the reaction SiHOH* → SiOH* + H* on Si-terminated tetragonal MoSi2(112) / r2SCAN+rVV10//rev-vdW-DF2 (remark: the same calculation in rev-vdW-DF2 missed its lab check) / activation barrier from the adsorbed reactant: 0.68 eV